Simulation summary

tetragonal Rh3Sb (space group I4/mmm)
functional: r2SCAN+rVV10
N(E) within ~0.2 eV of EF: 1.376 states/eV per atom
mean carrier speed at the Fermi energy: 2.424 10⁵ m/s